HISS predicts that Ag2SnGeSi2P6 [P1] (P1 order with 43% unlike pairs) (remark: doubtful: it includes the strain energy of another functional's geometry) has an energy per atom referenced to the P1-ordered phase with 71% unlike pairs of -3.333 meV per atom.
AM05 gives AlGaSTeSe [P1] (P1 order with 36% unlike pairs) (remark: doubtful: it includes the strain energy of another functional's geometry) an energy per atom referenced to the P1-ordered phase with 71% unlike pairs of 0.048 meV per atom.